r2SCAN+rVV10 run on Cs2PdBr4F2 [I4/mmm], (100) surface finished: surface energy = 0.20 J m-2
HSE06+D3 run on CdGa2SeS3 [P2] finished: enthalpy of formation = -0.80 eV atom⁻¹
r2SCAN+rVV10 run on Ca2MgO2Br2 [P21/m] finished: density = 3.12 g cm⁻³, energy above the lowest-energy combination of other phases = 240 meV/atom, E_coh = 4.68 eV atom⁻¹
r2SCAN run on Ho2RuPt [Immm] finished: density = 13.17 g cm⁻³, energy above the lowest-energy combination of other phases = 36 meV/atom, D(E_F) = 0.38 per eV per atom